Q: What does r²SCAN+U give for MnCrNbO6 (P42nm)?
A: The mass density is 5.29 g/cm³ and the energy above the lowest-energy combination of other phases is 10 meV per atom.

Q: What does r²SCAN+U give for TlPbCuSiO4 (P21)?
A: The mass density is 7.13 g/cm³ and the energy above the lowest-energy combination of other phases is 40 meV per atom.

Q: What does DFT-PBEsol give for half-Heusler MgPtSn?
A: The mass density is 9.07 g/cm³ and the electronic DOS g(EF) is 0.43 per eV per atom.

Q: What does DFT (r2SCAN) give for Hf3TaC4 (Pm-3m)?
A: The mass density is 13.13 g/cm³, the energy above the lowest-energy combination of other phases is 15 meV per atom, the atomization energy per atom is 8.19 eV/atom and the electronic DOS g(EF) is 0.18 per eV per atom.

Task: estimate the r²SCAN+rVV10 result for ScZr2Te2 (I4mm).
Answer: mass density 6.10 g/cm³, energy above the lowest-energy combination of other phases 119 meV per atom, atomization energy per atom 5.13 eV/atom and electronic DOS g(EF) 0.20 per eV per atom

Q: What does r²SCAN+rVV10 give for rock-salt praseodymium arsenide?
A: The mass density is 6.42 g/cm³, the energy above the lowest-energy combination of other phases is -269 meV per atom and the electronic DOS g(EF) is 0.09 per eV per atom.
Experiment gives PrAs (Fm-3m) a density of 6.606 g/cm³ (NaCl type).

Q: What does r²SCAN+rVV10 give for NaNbTe2 (P63/mmc)?
A: The mass density is 6.14 g/cm³, the energy above the lowest-energy combination of other phases is 22 meV per atom and the atomization energy per atom is 3.98 eV/atom.

Task: estimate the DFT (r2SCAN) result for Ag2AuPSe4 (Pmn21).
Answer: mass density 6.52 g/cm³, energy above the lowest-energy combination of other phases 58 meV per atom and atomization energy per atom 2.93 eV/atom

Q: What does DFT (r2SCAN) give for Mn2FeCo3AlSi (Pmm2)?
A: The mass density is 7.26 g/cm³, the energy above the lowest-energy combination of other phases is 60 meV per atom, the atomization energy per atom is 4.53 eV/atom and the electronic DOS g(EF) is 0.50 per eV per atom.

Q: What does DFT (r2SCAN) give for Sc7Ti2TaN10 (P2/m)?
A: The mass density is 5.63 g/cm³, the energy above the lowest-energy combination of other phases is 32 meV per atom, the atomization energy per atom is 6.71 eV/atom and the electronic DOS g(EF) is 0.25 per eV per atom.

Task: estimate the r²SCAN+rVV10 result for Hf4Zr6Ir9AuGe2Sb8 (Cm).
Answer: mass density 11.57 g/cm³, energy above the lowest-energy combination of other phases 19 meV per atom and atomization energy per atom 6.50 eV/atom

Task: estimate the r²SCAN+rVV10 result for ordered Ge0.5Si0.5As (P3m1).
Answer: mass density 4.43 g/cm³, energy above the lowest-energy combination of other phases 35 meV per atom and atomization energy per atom 3.80 eV/atom

Q: What does DFT (r2SCAN) give for Sc3Re2GeB2 (Fmm2)?
A: The mass density is 8.56 g/cm³, the atomization energy per atom is 5.98 eV/atom and the electronic DOS g(EF) is 0.433 per eV per atom.

Q: What does DFT (r2SCAN) give for NiSi2 (nickel disilicide) (Fm-3m)?
A: The mass density is 4.89 g/cm³, the energy above the lowest-energy combination of other phases is -29 meV per atom, the atomization energy per atom is 5.01 eV/atom and the electronic DOS g(EF) is 0.27 per eV per atom.
When it is measured, the density is 4.83 g/cm³.

Task: estimate the DFT-PBEsol result for MgRu2B2 (P4/mbm).
Answer: mass density 7.87 g/cm³, energy above the lowest-energy combination of other phases 72 meV per atom and electronic DOS g(EF) 0.42 per eV per atom

Q: What does DFT-PBEsol give for Pr2ZnGe4 (Pnma)?
A: The mass density is 7.16 g/cm³ and the electronic DOS g(EF) is 0.27 per eV per atom.